| Crystal | Symmetry | Functional | Volume per atom [A^3/atom] |
|---|---|---|---|
| Rh3InH | Pm-3m, No. 221 | r2SCAN meta-GGA | 12.5 |
| YAl2AsSe6 | P1 | r2SCAN meta-GGA | 27.4 |